According to hybrid DFT (HSE06), MoGeSi (Fdd2) has a computed energy gap of 0.0 eV.